Simulation summary

* the gas-phase ion-pair formation e⁻ + HfHF → HfF⁺ + H⁻ + e⁻: r²SCAN-D4//ωB97X-D3(BJ) (remark: not checked against measurements) minimum energy thermochemically required for the reaction at 0 K 9.15 eV
* gas-phase dissociative ionization e⁻ + AuCl(PMe3) → Au(PMe3)⁺ + Cl + 2 e⁻: ωB97M-V//ωB97X-D3(BJ) (remark: not checked against measurements) minimum energy thermochemically required for the reaction at 0 K 10.24 eV